{"compound": "PdNaKS2", "space_group": "Cmc2_1, no. 36", "system": "(010)-oriented surface, 22.0 Å thick film", "method": "r2SCAN meta-GGA", "electron affinity [eV]": 3.36}
{"compound": "dilithium oxide", "space_group": "P4_2/mnm, no. 136", "system": "(001)-oriented surface, 4.6 Å thick film", "method": "r2SCAN meta-GGA", "electron affinity [eV]": 1.78}
{"compound": "AuCuF6", "space_group": "R-3", "system": "(11-20) surface, 10.6 Å film", "method": "N12", "electron affinity [eV]": 8.65}
{"compound": "Al2S2Se", "space_group": "C2/m", "system": "sheet, 4 layers", "method": "DFT-LDA", "electron affinity [eV]": 4.03}
{"compound": "WLa2N4", "space_group": "Fddd, no. 70", "system": "(010)-oriented surface, 13.3 Å thick film", "method": "rev-vdW-DF2", "electron affinity [eV]": 3.37}
{"compound": "monoclinic lutetium sesquioxide", "space_group": "C2/m, no. 12", "system": "(100)-oriented surface, 17.9 Å thick film", "method": "r2SCAN meta-GGA", "electron affinity [eV]": 1.58, "expt.": "Lu2O3 (Ia-3): electron affinity = 2 eV"}
{"compound": "Cd2OSe", "space_group": "Pnma", "system": "(100) surface, 15.0 Å film", "method": "r2SCAN meta-GGA", "electron affinity [eV]": 4.72}
{"compound": "Ca2RaAs2", "space_group": "P-3m1, no. 164", "system": "(10-11)-oriented surface, 11.2 Å thick film", "method": "HISS+SOC", "electron affinity [eV]": 1.60}
{"compound": "Ga2SSeTe", "space_group": "Cm, no. 8", "system": "(010)-oriented surface, 5.8 Å thick film", "method": "DFT (PBEsol)", "electron affinity [eV]": 4.09}
{"compound": "CdHg4S5", "space_group": "Cm", "system": "(010) surface, 4.2 Å film", "method": "DFT-LDA", "electron affinity [eV]": 4.39}
{"compound": "cesium tetrahydridoborate", "system": "film, in (001) orientation,, roughly 14 angstroms thick, using the ordered phase's crystallographic axes", "method": "BLYP", "electron affinity [eV]": 0.44}
{"compound": "Pt3VS2Se6", "system": "Rh_Pt center (site 3 of 3) in a sheet, 16.7% Rh-doped", "method": "r2SCAN meta-GGA", "electron affinity [eV]": 5.41}